Computed values

wurtzite aluminium nitride (space group #186), Ga_Al–Hf_Al center, charge 0, spin 1/2, about C1 symmetry, nucleus: Al with 4 N at 1.87 to 1.90 Å, 5.33 Å from the atom with the most spin
functional: PBEsol on HSE06 geometries
²⁷Al C_Q: 2.10 MHz
Voronoi spin population of the atom: 0.009 electrons

α-cristobalite SiO2(101) slab bearing 4.9 single silanols (≡Si-OH) per square nanometer of surface, band of the Si-O stretch of O bonded to Hf and Si (mixed with the Hf-O stretch of O bonded to Hf and Si; one mode per cell) at the reacting site after the step O-SiMe3* + HfCl4 → O-HfCl3* + SiMe3Cl (earlier: SiMe3(NMe2) binds at O-H and loses NMe2 as HNMe2), slab model with a cell area of 1.6 nm²
functional: rev-vdW-DF2
remark: the product may have lower forms
mean bond length ⟨r⟩ of the stretching bonds: 1.631 Å

bare GaAs(110), etch step (*As)2(*AsH)GaCl → the surface without it + GaCl(g) (GaCl leaving; once the site has reacted with 1 HCl), 1.35 nm² cell
functional: RPBE//r²SCAN+rVV10
remark: not checked against measurements; a spin crossing wasn't calculated; a structure isn't fully relaxed; it's only for a move to another site; the saddle may be that of another motion
reaction barrier height: 2.13 eV
E_a,rev (from adsorbed products): 1.12 eV

amorphous indium gallium oxide with an atomic In:Ga ratio of 1:5, Ga atom (bonded to 5 O; to 4 O without the defect; 2.63 Å from the defect) at interstitial H (charge +1; as a hydroxyl; nearest metals Ga at 2.5 Å, Ga at 2.6 Å, In at 2.8 Å, Ga at 2.8 Å and Ga at 2.8 Å)
functional: HSE06 on r²SCAN geometries
remark: such values missed their lab check; a learned potential made the glass; includes a lasting rearrangement of the glass
nuclear quadrupole coupling constant C_Q of ⁷¹Ga: 26.7 MHz

AlN in the flat-layer P6_3/mmc-type hexagonal structure (planarity imposed), with Mg on 8.33% and Si on 8.33% of cation sites, in-plane lattice fixed to that of wurtzite (0001) at +2% biaxial strain, one Al40Mg4Si4N48 special quasirandom structure
functional: LDA
remark: not checked against measurements
energy difference from the wurtzite film, E − E_film(wurtzite): 241.6 meV per formula unit

amorphous Ga-Zn oxide (Ga:Zn = 1:2), Zn atom (bonded to 5 O; 3.86 Å from the defect) at an O vacancy holding one H (charge -1; as H on metal; the missing O was bonded to 3 Ga; nearest metals Ga at 1.5 Å, Ga at 1.9 Å, Ga at 2.0 Å, Zn at 2.5 Å and Zn at 3.4 Å)
functional: r²SCAN
remark: not checked against measurements; a learned potential made the glass; it may ionize in a larger cell; metals trap two of the electrons, and in HSE06 such forms are almost never as stable as charge +1; without the cell's charged background, about 0.2 eV higher per unit of positive charge; with the core hole its sign may differ
initial-state ΔBE(Zn 1s) vs. the Zn mean in the defect-free film: -0.43 eV
initial-state ΔBE(Zn 1s) vs. the same atom without the defect: -0.31 eV

elemental silicon-I, Zn_Si–Cu_i center, total magnetic moment 2 μB for q = +1 and 1 μB for q = 0
functional: DD-r²SCAN
remark: the spin is unsure; such values missed their lab check
effective vibrational energy ħΩ of the charge +1 state along the +1/0 configuration coordinate: 19 meV
Franck–Condon energy E_FC in final charge state 0, from the ground-state geometry of initial charge state +1: 0.09 eV
Huang–Rhys factor S for relaxation in charge state 0 from the geometry of charge state +1: 4.3
effective vibrational energy ħΩ of the charge 0 state along the +1/0 configuration coordinate: 21 meV

excess Rh atom in non-crystalline Hf2Si2O5N2, ground-state site in each structural model, averaged over models
functional: DD-PBE0 on r²SCAN geometries
remark: not checked against measurements; a learned potential made the glass
transition level ε(+/2+) measured from the VBM: 2.18 eV
transition level ε(0/+) measured from the VBM: 2.90 eV
transition level ε(-/0) measured from the VBM: 3.11 eV